[HISS] amorphous indium gallium oxide (2:1 In:Ga) with one O replaced by F, parent site O, CN = 4: Ga 1.90 Å, In 2.14 Å, In 2.20 Å, In 2.43 Å, Fermi level: CBM, references: ½F2, ½O2 (remark: a learned potential made the glass; not checked against measurements; one site in one model; includes a lasting rearrangement of the glass): E^f (q = -1) = 2.20 eV
[DFT-r2SCAN] low-density amorphous structure of InGaZnO4 at 4.75 grams per cubic centimetre, Ga atom (bonded to 4 O; 3.81 Å from the defect) at interstitial H (charge -1; as H on metal; nearest metals Ga at 1.6 Å, Ga at 3.3 Å, Zn at 3.5 Å, Zn at 3.5 Å and Ga at 3.6 Å) (remark: not checked against measurements; a learned potential made the glass; usually not the lowest form at this charge; includes a lasting rearrangement of the glass; without the cell's charged background, about 0.2 eV higher per unit of positive charge; with the core hole its sign may differ): Ga 1s binding energy shift without final-state effects, relative to the Ga average in the defect-free film = -0.55 eV, initial-state gallium 1s core-electron binding energy minus that of the same atom without the defect = -0.21 eV